Simulation summary

monoclinic HfO2, point defect Ag_{i}, N↑ − N↓ equivalent to 0 μB at q = +1 and 1 μB at q = 0 by r2SCAN meta-GGA (remark: one charge is never the lowest (negative U); from an extrapolated curve; such barriers missed their lab check, and real ones can be far lower) => classical thermal barrier for electron capture from the 1D configuration-coordinate model, starting charge state +1 0.05 eV, Marcus-theory energy barrier to electron capture, initial charge +1 0.06 eV
beta-Si3N4 (No. 176), V_{Si}-V_{N} complex, N sublattice position coordinated by 3 Si atoms, mean separation 1.73 Å, total spin magnetization 1 μB (charge state -2), 0 μB (charge state -3) by DD-r2SCAN (remark: one charge is never the lowest (negative U); from an extrapolated curve; such barriers missed their lab check, and real ones can be far lower) => classical hole capture barrier at charge -3 from the configuration coordinate diagram 1.96 eV
α-GaN, point defect Na_{Ga}, N↑ − N↓ equivalent to 1 μB at q = -1 and 0 μB at q = -2 by r2SCAN meta-GGA (remark: from an extrapolated curve; such barriers missed their lab check, and real ones can be far lower) => classical hole capture barrier at charge -2 from the configuration coordinate diagram 0.51 eV